DFT results

We ran SevenNet-l3i5 (machine-learned potential) on RuNiCu2Al4 [No. 47] and found that its formation enthalpy is -0.49 eV per atom.

When YMoO3 [No. 62] (under uniaxial strain of -1.2% in the [001] direction) is calculated with DFT-HSE06 (remark: not the ground state), the max. atomic spin moment m_s is 1.919 μB, the strain energy is 0.870 meV/atom and the tension-positive uniaxial stress is -1.941 GPa.

We ran DFT-r2SCAN on KLiSe [No. 187] (with the lattice vectors of KLiS) and found that its theoretical VBM–CBM gap is 2.93 eV.

We ran DFT-r2SCAN on YCoNiB2 [No. 119] and found that its ρ_0λ along c is 11.18 10⁻¹⁶ Ω m².